First-principles data

Crystal  Space group  Case  Theory  Result
NiAl2  Fm-3m  -  MACE-MPA-0 (machine-learned potential)  volume 15 Å3/atom
Cd$_{3}$HgZn$_{4}$S$_{8}$  Pm  neutral fluorine in an interstitial position (F$_{\mathrm{i}}$), periodic cell with 32 atoms  PBEsol+D3  calculated largest E$_{g}$ near the Fermi energy 1.393 eV; calculated energy gap between occupied and unoccupied states 0.000 eV
PdTe  R3m  -  vdW-DF-cx  density of electronic states g(E) within roughly 0.2 eV on either side of the Fermi level 0.459 states/eV per atom
Pd$_{15}$CuIn$_{4}$  P4/mmm  -  r2SCAN meta-GGA  cell length a 3.990 angstrom; cell length c 19.61 angstrom
tiemannite (HgSe)  -  scandium atom occupying a mercury lattice site, 1 out of 16  r2SCAN meta-GGA  cell length a 6.199 angstrom; average distance from the dopant site to its 4 nearest neighbors 2.596 angstrom; change in average atomic volume 0.707 %
In$_{2}$SbSe  C2/m  -  DFT (PBEsol)  cell length a 5.938 angstrom; b 5.943 angstrom; cell length c 5.859 angstrom; theoretical density 6.913 g/cm3; average distance from each atom to its closest neighbor 2.930 angstrom; average distance from Sb to its 6 nearest neighbors 2.957 angstrom
Y$_{2}$CS(11$\bar{2}$0)  P6$_{3}$/mmc  9.2 Å thick film  HSE06 hybrid DFT  valence band maximum below the vacuum level 3.6 eV
Ca$_{5}$Mg$_{4}$Y  P4/mmm  neutral missing yttrium atom (VY), periodic cell with 40 atoms  r2SCAN+D3(BJ)-ATM  density of electronic states g(E) within roughly 0.4 eV on either side of the Fermi level 0.946 states/eV per atom